methylated a-SiO2 slab modeling SiOCH, bearing 2.8 Si-CH3 groups and 1.4 OH groups per nm², reaction O-H* + Ru(EtCp)(dmpd) → O-Ru(EtCp)* + Hdmpd (Ru(EtCp)(dmpd) = (2,4-dimethylpentadienyl)(ethylcyclopentadienyl)ruthenium) at a full inhibitor layer of (dimethylamino)trimethylsilane (bound by SiMe3(NMe2) + H* → SiC3H9* + C2H7N; 0.7 per nm²), 10 Pa gas pressure, 1.45 nm² cell / transition-state theory on r2SCAN+rVV10 (remark: not checked against measurements; from a constrained structure, not a true saddle; one patch of a glass that a learned potential made; the slab may have a lower form; the top may be a constrained point on the way into the layer; with estimated vibrations) / Arrhenius activation energy of the reaction from the adsorbed state (250 °C) 1.75 eV / log10 of the prefactor of the reaction from the adsorbed state in s⁻¹ (250 °C) 13.7 / log10 of the rate constant of the reaction from the adsorbed state in s⁻¹ (250 °C) -3.1 / log10 of the reverse rate constant in s⁻¹ (250 °C) 4.7 / log10 of the reaction probability per collision (250 °C) -16.6
a-Si3N4 surface bearing 4.3 NH2 groups and 4.3 NH groups per nm², reaction N-H* + HfCl4 → N-HfCl3* + HCl at a full inhibitor layer of 1,2,4-triazole (bound by triazole + NH2* → C2H2N3* + NH3; 3.4 per nm²), 10 Pa gas pressure, 1.16 nm² cell / transition-state theory on ωB97M-V//r2SCAN+rVV10 (remark: not checked against measurements; its edge-sharing tetrahedra may be unusually reactive; one patch of a glass that a learned potential made; the slab has a lower form; with estimated vibrations) / Arrhenius activation energy of the reaction from the adsorbed state (250 °C) 2.07 eV / log10 of the rate constant of the reaction from the adsorbed state in s⁻¹ (250 °C) -6.9 / log10 of the reverse rate constant in s⁻¹ (250 °C) 7.6 / Arrhenius activation energy of desorption of the gaseous product (250 °C) 0.30 eV / log10 of the rate constant of desorption of the gaseous product in s⁻¹ (250 °C) 12.9 / log10 of the reaction probability per collision (250 °C) -7.7